Simulation summary

At the r²SCAN level, the (010) surface of Ti3C2N [Immm] (ending in Ti3C2N over Ti3C2N) shows a work function of 3.7 eV.

According to r2SCAN+U+rVV10, Ge₂MoF₈ [P-1, No. 2] has a layer net moment of 2 μB per formula unit, a layer thickness between outermost nuclei of 2.69 Å, a layer spacing in the crystal of 4.68 Å and a shortest contact between layers of 2.87 Å.

At the r²SCAN level, a (100)-oriented CrRu₆Al₅ surface [Cmmm, No. 65] (terminated by CrRu₆Al₅ over CrRu₆Al₅) shows a work function of 4.8 eV.

According to r²SCAN, a (100)-oriented CaIr₂ZnSi surface [P4/nmm, No. 129] (terminated by CaIr₂ZnSi over CaIr₂ZnSi) has a tensile surface stress averaged over directions of 1.0 N/m.

According to r²SCAN, a (10-11)-oriented V₁₀Si₆C surface [P-31m, No. 162] (terminated by V over VSi) has a work function of 3.9 eV.

According to DD-RSH-CAM, interstitial Ni in WO3 [P21/c] (remark: further charges may be stable) has a transition level above valence band (+3/+2) of 1.31 eV, a transition level below conduction band (+3/+2) of 2.66 eV, a transition level above valence band (+2/0) of 2.85 eV and a transition level below conduction band (+2/0) of 1.11 eV.

According to r2SCAN+rVV10, TlIn₂Sn₂Cl₇ [C2/m, No. 12] has a volume of 32 Å³/atom.

According to r2SCAN with HSE06 band edges, N on O's site in ZnInAlO4 [Cmcm] (site 8g at 0.24 0.51 0.25) has a transition level above valence band (0/-1) of 1.47 eV and a transition level below conduction band (0/-1) of 1.86 eV.

According to DD-RSH-CAM, hydrogen in an interstitial position in YSc₅N₆ [C2/m, No. 12] has a transition level above valence band (+1/0) of 0.97 eV and a transition level below conduction band (+1/0) of 0.00 eV.

At the r²SCAN level, a (110)-oriented Pd₅Ge surface [C2/m, No. 12] (terminated by Pd over Pd and Pd) shows a surface energy of 1.4 J/m2.

According to HSE06, a missing sulfur atom in 2H-moly disulfide [P6₃/mmc, No. 194] has a transition level above valence band (0/-1) of 0.86 eV and a transition level below conduction band (0/-1) of 0.60 eV.

According to r2SCAN with HSE06 band edges, a missing scandium atom in pyrochlore scandium pyrosilicate [Fd-3m, No. 227] has an emission width at 300 K (electron capture at charge -2) of 0.79 eV.